| Compound | Symmetry | System | Method | Remark | Directional harmonic mean hole mass ⟨1/m$_h$*⟩⁻¹ [m_e] |
|---|---|---|---|---|---|
| rosiaite (O$_6$PbSb$_2$) | - | - | RPBE | - | 0.805 |
| GaS | - | ultrathin sheet | GLLB-SC | - | 1.023 |
| trigonal HgTe$_4$Zn$_3$ | P3m1 | - | PBE+D3 | - | 0.158 |
| tetragonal BaHf$_2$O$_6$Sr | P4/mmm | -2% isotropic strain within the (001) plane | GLLB-SC | doubtful | 1.562 |